Calculated properties

- N adatom on Mo(321) already carrying 14.4 NH species/nm², slab cell with a surface area of 1.11 nm²: rev-vdW-DF2 (remark: the layer rearranges into a higher form than its reference, and a lower one may exist; the search may have missed a lower arrangement of the layer) minimum adsorbate–surface N–Mo distance 2.02 Å